DFT results

* rhombohedral In<sub>3</sub>GaSe<sub>3</sub>S [R3m], 1 GPa: LDA atomic volume 25.5 Å³ per atom
* monoclinic Ba<sub>6</sub>S<sub>5</sub>Te [C2/m], sheared by +6.75% between the [001] and [010] axes: r2SCAN (remark: without LO-TO splitting) top zone-centre optical mode 221 cm-1
* Zr2RhAu [P4/mmm]: PET-MAD-S 1.6 (machine-learned potential) (remark: doubtful: it relaxed to a cell whose proportions differ from the given one's by over 8%; without LO-TO splitting) top zone-centre optical mode 203 cm-1
* Ca2CdZnTe4 [I-4]: PET-OMAD-S (machine-learned potential) (remark: without LO-TO splitting) top zone-centre optical mode 188 cm-1
* tetragonal Ba<sub>2</sub>Ga [I4/mmm]: PET-MAD-S 1.6 (machine-learned potential) B<sub>0</sub> 12 GPa
* hexagonal BaPtCu [P-6m2]: rSCAN (remark: doubtful: it includes the strain energy of another functional's geometry) E<sub>f</sub> -0.47 eV atom⁻¹
* hexagonal Hf<sub>5</sub>AlC<sub>2</sub> [P-6m2]: r2SCAN atomic volume 17.2 Å³ per atom
* tetragonal BaAg<sub>3</sub>Ga [I4mm]: PBEsol+U calculated VBM–CBM gap 0.00 eV
* rhombohedral Cu<sub>8</sub>SF<sub>6</sub> [R-3]: r2SCAN (remark: without LO-TO splitting) top zone-centre optical mode 431 cm-1
* tetragonal KGaSnS<sub>4</sub> [I-4]: LDA (remark: without LO-TO splitting) top zone-centre optical mode 368 cm-1
* tetragonal Cs<sub>2</sub>POF<sub>5</sub> [I4mm]: PBEsol C<sub>33</sub> 28.04 GPa, C<sub>44</sub> 7.09 GPa, Poisson's ratio (Hill) 0.340, aggregate compressional wave velocity V<sub>P</sub> 2.669 km s⁻¹, polycrystalline shear wave velocity 1.313 km s⁻¹, Debye temperature (elastic) 163.6 K
* PbS2 [P42/mnm]: r2SCAN atomic volume 26.7 Å³ per atom
* rhombohedral RbRhTe<sub>2</sub> [R-3m]: PET-OMat-S (machine-learned potential) lowest optical phonon frequency at Γ (imaginary shown as negative) 57.78 cm-1, directionally averaged lattice thermal conductivity κ<sub>L</sub> at 300 K 2.374 W/mK, lattice thermal conductivity perpendicular to the c axis at 300 K 3.066 W/mK, lattice thermal conductivity κ<sub>L</sub> along c at 300 K 0.990 W/mK, mean κ<sub>lat</sub> of the monoisotopic crystal at T = 300 K 2.389 W/mK
* PtZn2Ga [P4/mmm]: PBEsol resistivity–mean free path product in the basal plane 11.48 10⁻¹⁶ Ω m², product of resistivity and electron mean free path along the c direction 10.73 10⁻¹⁶ Ω m², Poisson's ratio (Hill) 0.376
* orthorhombic ZrTiRu<sub>2</sub>N<sub>4</sub> [Pmmm]: r2SCAN calculated density 7.991 g cm⁻³, average nearest-neighbour interatomic distance 2.146 Å, unit-cell parameter a 3.056 Å, b 4.352 Å, unit cell dimension c 6.206 Å, average distance from the Ru site to its 6 nearest neighbors 2.178 Å
* tetragonal Ag<sub>2</sub>Cu [I4/mmm]: r2SCAN atomic volume 15.4 Å³ per atom
* wurtzite CdSe, -1.5% equibiaxial strain in (11-20): r2SCAN unit-cell parameter a 4.314 Å, unit cell dimension c 6.978 Å, calculated density 5.562 g cm⁻³, average nearest-neighbour interatomic distance 2.643 Å, shortest center-to-vertex distance in the Se coordination polyhedron 2.643 Å, maximum distance from Se to its first-shell neighbors 2.651 Å [expt.: unstrained CdSe (hexagonal, P63mc): a = 4.309, c = 7.021 Å; unstrained CdSe (wurtzite, P63mc): density 5.6738 g/cm³ (298 K, X-ray density)]
* orthorhombic K<sub>2</sub>Na<sub>2</sub>MgZn<sub>3</sub>P<sub>4</sub> [Fmm2]: PBEsol calculated VBM–CBM gap 0.86 eV
* Li2BeSi [F-43m]: r2SCAN atomic volume 11.7 Å³ per atom
* tetragonal Ag<sub>2</sub>GaBSe<sub>4</sub> [I-4]: r2SCAN+D3(BJ) atomic volume 21.6 Å³ per atom
* tetragonal Nb<sub>7</sub>Cu [P4/mmm], same cell size and shape as Nb<sub>7</sub>Au: GFN1-xTB (tight binding) (remark: without LO-TO splitting) top zone-centre optical mode 186 cm-1
* trigonal GaPSiSe [P3m1]: rev-vdW-DF2 orientationally averaged effective hole mass (harmonic average) 0.278 m_0, G<sub>Hill</sub> 22.00 GPa, Young's modulus (Voigt–Reuss–Hill average) 54.53 GPa, C<sub>11</sub> 127.8 GPa, C<sub>12</sub> 28.11 GPa
* orthorhombic Pb<sub>2</sub>AlTaO<sub>6</sub> [Pmm2]: HISS (remark: doubtful) m<sub>e</sub>* 0.51 m_0
* Ba4BiAs3O10 [P1]: HSE06 calculated VBM–CBM gap 3.45 eV